Computed values

Cu$_4$Y$_4$O$_4$Se$_3$S (I4mm, tetragonal) by r2SCAN+rVV10 => m$_h$* (harmonic average over directions) 0.710 m₀